{"compound": "ZrW2", "space_group": "Fd-3m", "method": "RPBE", "remark": "+2.74 eV and +3.30 eV on other faces", "RPBE adsorption energy difference E_ads(C) − E_ads(O) [eV]": 3.18}